* SrGa2 (space group P6/mmm), -3% uniaxial strain along [1-100]: PET-MAD-S 1.6 (machine-learned potential) lowest zone-center optical phonon frequency (negative if imaginary) 92.29 cm⁻¹